| formula | space group | method | remark | magnetic moment [μB/atom] |
|---|---|---|---|---|
| monoclinic Ga₃ZnMn₄ | C2, no. 5 | r²SCAN | the magnetic order is undecided | 0.00 |
| triclinic InB | P-1, no. 2 | r²SCAN | - | 0.00 |
| trigonal Sn₂SbO₆ | P3, no. 143 | r2SCAN+rVV10 | - | 0.00 |
| CaRuO5 | P63/mmc | r²SCAN | - | 0.00 |